Simulation summary

Formula, System, Functional, Remark, Electron affinity [eV]
SbVC2, "nanosheet, isotropic in-plane strain of +1.2%", GGA-PBE, doubtful, 5.2
Mo3S5Se, nanosheet, TPSS, doubtful, 3.9
MoO3, nanosheet, HSE03, -, 6.5
InS, "nanosheet, isotropic in-plane strain of -1%", PW91, -, 3.7
Ge2SSe, "nanosheet, isotropic in-plane strain of +2%", HSE06@PBE, -, 3.2
As2SeS2, nanosheet, GGA-PBE, -, 3.7
InTe, nanosheet, PBE+SOC, -, 3.7
Bi3SbSe6, "sheet, +1% uniaxial strain in its plane, at right angles to a shortest lattice vector", rSCAN, doubtful, 5.1
InBiSb4Se6Te3, "nanosheet, isotropic in-plane strain of +2.4%", r2SCAN+D4, doubtful, 4.8
TiSnTeSSe2, "nanosheet, isotropic in-plane strain of +2%", HSE, "doubtful: the step to a band edge, which was taken from another method's bands, may not hold here", 5.7
WMoS4, sheet, GGA-PBEsol, -, 5.7
InGaS2, "nanosheet, isotropic in-plane strain of -1%", r²SCAN, doubtful, 4.3